{"compound": "wurtzite ZnSe", "space_group": "P63mc", "system": "+1% uniaxial strain along [11-20]", "method": "r2SCAN meta-GGA", "static dielectric constant ε0": 9.3, "measured": "unstrained ZnSe (F-43m): static permittivity = 9.1 (clamped)"}